Calculated properties

HSE06 gives Sc2RuCu2 (I4/mmm) (remark: doubtful; without LO-TO splitting) a highest optical phonon frequency at Γ of 308 cm^-1.

MACE-MPA-0+D3(BJ) (machine-learned potential) predicts that LiCdPO₄ (I4̄, no. 82) has a single-crystal elastic constant C44 of 26.37 GPa, a Hill-averaged Poisson ratio of 0.350, a v_L (polycrystal) of 4.850 km/s, a transverse sound velocity v_t of the polycrystalline aggregate of 2.327 km/s and a Debye temperature Θ_D from the average sound velocity of 328.4 K.

r2SCAN predicts that AlB₂PAs₂ (Imm2, no. 44) has a lowest zone-center optical phonon frequency (negative if imaginary) of 158.4 cm^-1, a directionally averaged lattice thermal conductivity κ_L at 300 K of 102.3 W m-1 K-1 and a κ_l,avg (300 K, no isotope scattering) of 103.4 W m-1 K-1.

AM05 predicts that Al₃As₂N (Cmc2₁, no. 36) (remark: doubtful: it includes the strain energy of another functional's geometry) has a mixing enthalpy with respect to P63mc AlN and P63mc AlAs of 138.6 meV per atom.